{"compound": "Cu1 F7 Sb1", "space_group": "Imma", "method": "r2SCAN shifted to the HSE06 gap", "refractive index at long wavelengths": 1.40, "electronic permittivity": 1.96, "refractive index at 589 nm": 1.41, "birefringence at long wavelengths": 0.040, "birefringence at 589 nm": 0.045, "Abbe number": 69}
{"compound": "BaAcO2Br", "space_group": "I4mm", "method": "r2SCAN+rVV10 shifted to the HSE06 gap", "refractive index at long wavelengths": 1.93, "electronic permittivity": 3.72, "refractive index at 589 nm": 1.97, "birefringence at long wavelengths": 0.045, "birefringence at 589 nm": 0.051, "Abbe number": 33}
{"compound": "Mn(PO4)F", "space_group": "P-1", "method": "r2SCAN+U shifted to the HSE06 gap", "refractive index at long wavelengths": 2.12, "electronic permittivity": 4.50, "refractive index at 589 nm": 2.49, "birefringence at long wavelengths": 0.280, "birefringence at 589 nm": 0.529, "onset of direct absorption at 1 per μm [eV]": 2.08}
{"compound": "RbBiIF3", "space_group": "C2/m", "method": "r2SCAN shifted to the HSE06 gap + SOC", "refractive index at long wavelengths": 1.94, "electronic permittivity": 3.78, "refractive index at 589 nm": 2.05, "birefringence at long wavelengths": 0.115, "birefringence at 589 nm": 0.169, "Abbe number": 11}
{"compound": "K2Li2HfS4", "space_group": "C2/m", "method": "r2SCAN shifted to the HSE06 gap", "refractive index at long wavelengths": 2.19, "electronic permittivity": 4.81, "refractive index at 589 nm": 2.33, "birefringence at long wavelengths": 0.130, "birefringence at 589 nm": 0.204, "onset of direct absorption at 1 per μm [eV]": 2.52}
{"compound": "N2 P1 Rb1", "space_group": "C2/c", "method": "r2SCAN shifted to the HSE06 gap", "refractive index at long wavelengths": 1.75, "electronic permittivity": 3.07, "refractive index at 589 nm": 1.77, "birefringence at long wavelengths": 0.127, "birefringence at 589 nm": 0.133, "Abbe number": 49}
{"compound": "C2H13NO12Se2U", "space_group": "P-1", "method": "r2SCAN+rVV10 shifted to the HSE06 gap", "refractive index at long wavelengths": 1.65, "electronic permittivity": 2.74, "refractive index at 589 nm": 1.67, "birefringence at long wavelengths": 0.050, "birefringence at 589 nm": 0.048, "Abbe number": 48}
{"compound": "Co1 La2 O10 Ti3", "space_group": "I4̄m2", "method": "r2SCAN+U shifted to the HSE06 gap", "refractive index at long wavelengths": 2.21, "electronic permittivity": 4.87, "refractive index at 589 nm": 2.28, "birefringence at long wavelengths": 0.017, "birefringence at 589 nm": 0.014, "Abbe number": 23}
{"compound": "Ba1 Cr1 Mg2 N4", "space_group": "Pmn2₁", "method": "r2SCAN shifted to the HSE06 gap", "refractive index at long wavelengths": 2.48, "electronic permittivity": 6.13, "refractive index at 589 nm": 2.70, "birefringence at long wavelengths": 0.037, "birefringence at 589 nm": 0.048, "onset of direct absorption at 1 per μm [eV]": 2.76}
{"compound": "Sr2La6Cu3TiO16", "space_group": "Cmmm", "method": "r2SCAN shifted to the HSE06 gap", "refractive index at long wavelengths": 2.11, "electronic permittivity": 4.44, "refractive index at 589 nm": 2.17, "birefringence at long wavelengths": 0.131, "birefringence at 589 nm": 0.183, "Abbe number": 21}
{"compound": "C₁₀H₅F₃N₄S", "space_group": "P1̄", "method": "r2SCAN+rVV10 shifted to the HSE06 gap", "refractive index at long wavelengths": 1.93, "electronic permittivity": 3.74, "refractive index at 589 nm": 2.05, "birefringence at long wavelengths": 0.773, "birefringence at 589 nm": 0.976, "onset of direct absorption at 1 per μm [eV]": 3.27}
{"compound": "Cs2Y2Te3Se", "space_group": "P3m1", "method": "r2SCAN shifted to the HSE06 gap + SOC", "refractive index at long wavelengths": 2.43, "electronic permittivity": 5.93, "refractive index at 589 nm": 2.72, "birefringence at long wavelengths": 0.091, "birefringence at 589 nm": 0.192, "onset of direct absorption at 1 per μm [eV]": 2.57}
{"compound": "Fr2 O2 Pt1", "space_group": "I4/mmm", "method": "r2SCAN+rVV10 shifted to the HSE06 gap", "refractive index at long wavelengths": 1.97, "electronic permittivity": 3.87, "refractive index at 589 nm": 2.04, "birefringence at long wavelengths": 0.331, "birefringence at 589 nm": 0.400, "Abbe number": 15}
{"compound": "Al2 Cl8 Ti1", "space_group": "C2/c", "method": "r2SCAN+U+rVV10 shifted to the HSE06 gap", "refractive index at long wavelengths": 1.71, "electronic permittivity": 2.92, "refractive index at 589 nm": 1.73, "birefringence at long wavelengths": 0.031, "birefringence at 589 nm": 0.034, "Abbe number": 43}
{"compound": "C₁₂H₁₂CoN₂O₆V₂", "space_group": "P1̄", "method": "r2SCAN+rVV10 shifted to the HSE06 gap", "refractive index at long wavelengths": 1.86, "electronic permittivity": 3.46, "refractive index at 589 nm": 1.92, "birefringence at long wavelengths": 0.121, "birefringence at 589 nm": 0.126, "Abbe number": 17}
{"compound": "H1 Ir1 S2", "space_group": "R3m", "method": "r2SCAN+rVV10 shifted to the HSE06 gap", "refractive index at long wavelengths": 2.76, "electronic permittivity": 7.61, "refractive index at 589 nm": 2.99, "birefringence at long wavelengths": 0.252, "birefringence at 589 nm": 0.294, "onset of direct absorption at 1 per μm [eV]": 2.61}
{"compound": "Ca2NpMoO6", "space_group": "P21/c", "method": "r2SCAN+U shifted to the HSE06 gap", "refractive index at long wavelengths": 2.36, "electronic permittivity": 5.58, "refractive index at 589 nm": 3.08, "birefringence at long wavelengths": 0.054, "birefringence at 589 nm": 0.136, "onset of direct absorption at 1 per μm [eV]": 1.75}
{"compound": "BaPbNiF6", "space_group": "P3", "method": "r2SCAN+U shifted to the HSE06 gap", "refractive index at long wavelengths": 1.69, "electronic permittivity": 2.86, "refractive index at 589 nm": 1.71, "birefringence at long wavelengths": 0.023, "birefringence at 589 nm": 0.025, "Abbe number": 52}
{"compound": "CaTaO₂N (calcium tantalum oxynitride)", "space_group": "I4/mcm", "method": "r2SCAN shifted to the HSE06 gap", "refractive index at long wavelengths": 2.49, "electronic permittivity": 6.21, "refractive index at 589 nm": 2.70, "birefringence at long wavelengths": 0.597, "birefringence at 589 nm": 0.808, "onset of direct absorption at 1 per μm [eV]": 2.47}
{"compound": "Be1 Cd1 Te2", "space_group": "Pmc2₁", "method": "r2SCAN+rVV10 shifted to the HSE06 gap", "refractive index at long wavelengths": 2.66, "electronic permittivity": 7.10, "refractive index at 589 nm": 2.90, "birefringence at long wavelengths": 0.072, "birefringence at 589 nm": 0.081, "onset of direct absorption at 1 per μm [eV]": 2.75}
{"compound": "Bi1 Cs1", "space_group": "P2₁/c", "method": "r2SCAN+rVV10 shifted to the HSE06 gap", "refractive index at long wavelengths": 3.09, "electronic permittivity": 9.54, "refractive index at 589 nm": 3.43, "birefringence at long wavelengths": 0.749, "birefringence at 589 nm": 1.079, "onset of direct absorption at 1 per μm [eV]": 0.85}
{"compound": "Ca1 Ga6 Se10", "space_group": "C2", "method": "r2SCAN+rVV10 shifted to the HSE06 gap", "refractive index at long wavelengths": 2.50, "electronic permittivity": 6.26, "refractive index at 589 nm": 2.67, "birefringence at long wavelengths": 0.033, "birefringence at 589 nm": 0.026, "onset of direct absorption at 1 per μm [eV]": 2.72}
{"compound": "O8 Sr4 Ta1 V1", "space_group": "Cmmm", "method": "r2SCAN+U shifted to the HSE06 gap", "refractive index at long wavelengths": 1.99, "electronic permittivity": 3.94, "refractive index at 589 nm": 2.04, "birefringence at long wavelengths": 0.009, "birefringence at 589 nm": 0.022, "Abbe number": 25}
{"compound": "Bi7 La1 O24 Ti6", "space_group": "P1", "method": "r2SCAN shifted to the HSE06 gap + SOC", "refractive index at long wavelengths": 2.38, "electronic permittivity": 5.66, "refractive index at 589 nm": 2.47, "birefringence at long wavelengths": 0.059, "birefringence at 589 nm": 0.071, "Abbe number": 21}